DFT results

Formula  Symmetry  System  Method  Remark  Result
Pd4Co  I4/m  no spin  r2SCAN meta-GGA  -  density of states within about 0.4 eV of the Fermi energy 1.888 states/eV per atom
TiHf2VO8  C222  +2% biaxial strain in the (100) plane  r2SCAN meta-GGA  doubtful  density of states within about 0.4 eV of the Fermi energy 0.109 states/eV per atom; strain energy per atom 6.519 meV per atom